Calculated properties

With RPBE on rescaled rev-vdW-DF2 geometries, we obtain for Mn in place of one Mo atom in the top plane of the Mo(110) surface (remark: the same calculation in rev-vdW-DF2 missed its lab check on pure metals) a Mn-for-Mo replacement energy relative to a single Mn atom in vacuum and solid Mo of -3.30 eV and a seg. energy (ref. like site at depth 4.4 Å, negative favors this site) of -0.50 eV.
With r²SCAN on r²SCAN+rVV10 geometries, we obtain for a C atom (bonded to 3 H and N; one of 2 alike) of intact adsorbed HNMe2 on TiN(111) with a complete O monolayer at the would-be N positions and 1/3 ML of H bound to O (coverage = 1.08/nm2) (remark: an idealized termination; at best metastable, as a reacted form is lower) a C Bader charge (ground state) of 0.28 e.
With rev-vdW-DF2 on r²SCAN+rVV10 geometries, we obtain for the reaction Si-Si + H2O → Si-OH + H-Si of one molecule with one Si-Si bond in silicon-rich a-SiN:H ([H] = 13 at.%, cell composition Si52N56H16) (cleaving one typical 2.34 Å bond, attacked Si center with 3 N and 1 Si ligands, leaving Si with 2 N and 2 Si, angles to the bond at the leaving atom 98°, 118° and 121°) (remark: not checked against measurements; the glass is a bond-switching model) an energy of the pre-reaction complex relative to the gas-phase molecule and the bare glass of 0.71 eV.
With LAK on r²SCAN geometries, we obtain for an O atom (bonded to 1 In and 2 Ga; 3.92 Å from the defect) at interstitial H (charge -1; as a hydroxyl; nearest metals Zn at 2.4 Å, Zn at 2.4 Å, Ga at 2.5 Å, In at 2.9 Å and Ga at 2.9 Å) in low-density amorphous structure of InGaZnO4 at 5.53 grams per cubic centimetre (remark: such values missed their lab check; a learned potential made the glass; metals trap two of the electrons, and in HSE06 such forms are almost never as stable as charge +1; includes a lasting rearrangement of the glass) a ¹⁷O C_Q of 4.12 MHz.
With r²SCAN, we obtain for the vacancy-Zn pair (V_O–Zn_In) in bixbyite In2O3 (In site (6 × O, 2.13–2.23 Å), q = +1) (remark: such values missed their lab check, which had only other elements) an In 3d initial-state CLS (binding-energy scale, perfect-crystal reference) of one atom at a distance of 4.2 Å from the defect centre of 0.05 eV.
With r²SCAN, we obtain for substitutional Ru in W in Im-3m a net Bader charge of ruthenium of -0.75 e, a local magnetic moment on Ru of 0.0 μ_B, a relaxation volume of -1.9 Å³ and a nearest Ru–W separation of 2.75 Å.
With LAK on r²SCAN geometries, we obtain for a Ga atom (bonded to 5 O at 1.87 to 2.03 Å) in amorphous In-Ga oxide (In:Ga = 1:5) (defect-free, quenched sample 2) (remark: such values missed their lab check; a learned potential made the glass) a ⁷¹Ga QCC (C_Q) of 9.2 MHz.
With HSE06-D3(BJ)//r²SCAN+rVV10, we obtain for the reaction Si (adatom) + Ga (top layer) → Si (top layer) + Ga (adatom) (an adatom's exchange into the top layer) on clean GaAs(110) (1.35 nm² cell) (remark: not checked against measurements) an activation barrier of 0.89 eV and a reverse activation barrier Ea(rev) of 1.74 eV.
Calculations on P42/nmc HfO2 containing 3.12 cation% Y, 3.12 cation% Sc and compensating vacancies on 1.56% of O sites (no applied stress, one SQS realization with cell contents Hf30YScO63) with r²SCAN (remark: the same calculation in r2SCAN+rVV10 missed its lab check; the tetragonal cell is distorted, and is tetragonal only on average) yield an energy relative to the polar orthorhombic Pca2_1 phase of 41.1 meV per formula unit.
With r²SCAN ΔSCF, we obtain for a metal with a share of the trapped electrons at interstitial H (charge -1; with two electrons trapped on metals) in non-crystalline In-Ga oxide of metal composition In:Ga = 2:1 (remark: not checked against measurements; a learned potential made the glass; without the cell's charged background, about 0.2 eV higher per unit of positive charge; some sites may ionize in a larger cell; some sites aren't minima in HSE06; some sites include a lasting rearrangement of the glass; most sites are probably less stable than at charge +1) an In 3d ⟨ΔEb⟩ over 11 In sites (zero at the mean In binding energy of the film without defects) of -0.43 eV, an In 3d BE shift vs. the defect-free film's In mean (lowest of 11 In sites) of -0.97 eV and an In 3d core-level shift (CLS) from the mean In 3d BE of the defect-free film, maximum across the 11 sites that are In of -0.09 eV.
Calculations on the reaction Hf(Me2amd)2* + 2 F* → Hf vacancy + HfF2(Me2amd)2(g) (Me2amd = N,N'-dimethylacetamidinate) at a top Hf atom (originally bonded to 5 F and 1 O) on amorphous HfO2 with 6.7 F per nm² (1.19 nm² cell) with ωB97M-V//r²SCAN+rVV10 (remark: not checked against measurements; a state may be metastable; crowded by its periodic images; one patch of a glass that a learned potential made; the surface is metastable, as it has a lower form) yield an energy required for desorption of the etch product of 4.85 eV.
Calculations on a free-standing 0.75 nm thick (100) film of RuAl in Pm-3m (5 atomic layers, both faces Al-terminated) with RPBE on rescaled r²SCAN geometries yield a density of states at the Fermi level of 0.199 states/(eV atom).